Computed values

r2SCAN gives tetragonal Pt9ZnAl2 in #123 an ε_2 at 0.5 eV excluding the intraband (Drude) term of 23, an ε_2 at 0.75 eV excluding the intraband (Drude) term of 25, an ε_2 at 1 eV excluding the intraband (Drude) term of 28, an ε_2 at 1.25 eV excluding the intraband (Drude) term of 26, an ε_2 at 1.5 eV excluding the intraband (Drude) term of 23 and an ε_2 at 2 eV excluding the intraband (Drude) term of 32.

r2SCAN predicts that Ti5AuSb3 in P63/mcm has an ε_2 at 0.5 eV excluding the intraband (Drude) term of 77, an ε_2 at 0.75 eV excluding the intraband (Drude) term of 48, an ε_2 at 1 eV excluding the intraband (Drude) term of 39, an ε_2 at 1.25 eV excluding the intraband (Drude) term of 27, an ε_2 at 1.5 eV excluding the intraband (Drude) term of 24 and an ε_2 at 2 eV excluding the intraband (Drude) term of 14.

r2SCAN predicts that tetragonal TaPt5Zn4 in #123 has an ε_2 at 3 eV excluding the intraband (Drude) term of 11 and an ε_2 at 5 eV excluding the intraband (Drude) term of 7.8.

r2SCAN gives tetragonal Ba4CaZn5 in #123 an ε_2 at 3 eV excluding the intraband (Drude) term of 3.9 and an ε_2 at 5 eV excluding the intraband (Drude) term of 3.0.